DFT results

PET-OMat-S+D3(BJ) (machine-learned potential) predicts that Al₅As₂P₃ in I4̄m2 (-1.5% isotropic strain within the (110) plane) has a volume of 20.9 Å^3/atom.
PBEsol gives FeMnNi₉Pt in Amm2 a volume of 11.1 Å^3/atom.